{"formula": "In3Ga3Sn", "sg": "P63/m", "xc": "r²SCAN", "closest Ga–Ga contact distance [Å]": 2.82, "shortest In–Ga bond length [Å]": 3.01, "shortest In–Sn bond length [Å]": 3.21}
{"formula": "CsPr(SO4)2", "sg": "No. 52", "xc": "r²SCAN", "shortest S–O bond length [Å]": 1.48, "shortest Pr–O bond length [Å]": 2.47, "shortest Cs–O bond length [Å]": 3.17}
{"formula": "NaBaBiHfO6", "sg": "No. 216", "xc": "r²SCAN", "shortest Hf–O bond length [Å]": 2.06, "shortest Bi–O bond length [Å]": 2.08, "shortest Ba–O bond length [Å]": 2.93, "shortest Na–O bond length [Å]": 2.93}
{"formula": "La3CoSn", "sg": "No. 221", "xc": "r²SCAN", "shortest La–Co bond length [Å]": 2.64, "shortest La–Sn bond length [Å]": 3.74}
{"formula": "Mg2Au4ZnGe", "sg": "R-3m", "xc": "r²SCAN", "shortest Au–Zn bond length [Å]": 2.73, "shortest Mg–Au bond length [Å]": 2.74, "shortest Au–Ge bond length [Å]": 2.84}
{"formula": "Sr2AgN", "sg": "No. 166", "xc": "r2SCAN+rVV10", "shortest Sr–N bond length [Å]": 2.60, "shortest Sr–Ag bond length [Å]": 3.33}
{"formula": "Sr2HfZrP4", "sg": "No. 10", "xc": "r²SCAN", "shortest Hf–P bond length [Å]": 2.67, "shortest Zr–P bond length [Å]": 2.69, "shortest Sr–P bond length [Å]": 3.01}
{"formula": "KAgBiF5", "sg": "C2/c", "xc": "r²SCAN", "shortest Bi–F bond length [Å]": 2.23, "shortest Ag–F bond length [Å]": 2.31, "shortest K–F bond length [Å]": 2.58}
{"formula": "C8H9NO4S", "sg": "No. 2", "xc": "r2SCAN+rVV10", "shortest O–S bond length [Å]": 1.44}
{"formula": "BaZn3Ge2", "sg": "No. 12", "xc": "r²SCAN", "shortest Zn–Ge bond length [Å]": 2.51, "shortest Ba–Ge bond length [Å]": 3.37}
{"formula": "PdSn4", "sg": "No. 125", "xc": "r²SCAN", "shortest Pd–Sn bond length [Å]": 2.81}
{"formula": "NiPtGa", "sg": "No. 12", "xc": "r²SCAN", "shortest Pt–Ga bond length [Å]": 2.54, "shortest Ni–Ga bond length [Å]": 2.57}
{"formula": "Fr3CoH6", "sg": "Fm-3m", "xc": "r²SCAN", "shortest Co–H bond length [Å]": 1.57, "shortest Fr–H bond length [Å]": 2.99}
{"formula": "MnFe4Al3", "sg": "No. 123", "xc": "r²SCAN", "shortest Fe–Al bond length [Å]": 2.60, "closest Mn–Mn contact distance [Å]": 2.64}
{"formula": "BaMgSn6", "sg": "P4/mmm", "xc": "r²SCAN", "closest Sn–Sn contact distance [Å]": 2.87, "shortest Mg–Sn bond length [Å]": 3.19, "shortest Ba–Sn bond length [Å]": 3.71}
{"formula": "KCu(SO4)2", "sg": "No. 12", "xc": "r²SCAN", "shortest S–O bond length [Å]": 1.44, "shortest Cu–O bond length [Å]": 1.85, "shortest K–O bond length [Å]": 2.71}
{"formula": "Li3PuO4", "sg": "No. 139", "xc": "r²SCAN", "shortest Pu–O bond length [Å]": 1.96, "shortest Li–O bond length [Å]": 2.07}
{"formula": "Hf3FePd12", "sg": "No. 123", "xc": "r²SCAN", "shortest Fe–Pd bond length [Å]": 2.75, "closest Pd–Pd contact distance [Å]": 2.75, "shortest Hf–Pd bond length [Å]": 2.76}
{"formula": "lead-tin yellow type I (Pb2SnO4)", "sg": "No. 135", "xc": "r²SCAN", "shortest Sn–O bond length [Å]": 2.05, "shortest Pb–O bond length [Å]": 2.21}
{"formula": "Ta2WMn", "sg": "Fm-3m", "xc": "r²SCAN", "shortest Ta–Mn bond length [Å]": 2.73, "shortest Ta–W bond length [Å]": 2.73}
{"formula": "La3FeC3", "sg": "No. 63", "xc": "r²SCAN", "shortest Fe–C bond length [Å]": 1.81, "shortest La–C bond length [Å]": 2.54}
{"formula": "Cs2SbBr6Cl", "sg": "No. 225", "xc": "r2SCAN+rVV10", "shortest Sb–Br bond length [Å]": 2.62, "shortest Br–Cl bond length [Å]": 3.03, "shortest Cs–Br bond length [Å]": 4.00}
{"formula": "CuAsF5", "sg": "No. 15", "xc": "r2SCAN+U+rVV10", "shortest As–F bond length [Å]": 1.75, "shortest Cu–F bond length [Å]": 1.87}
{"formula": "LaPt4Zn2Al", "sg": "No. 166", "xc": "r²SCAN", "shortest Pt–Al bond length [Å]": 2.48, "shortest Pt–Zn bond length [Å]": 2.54, "shortest La–Pt bond length [Å]": 3.12}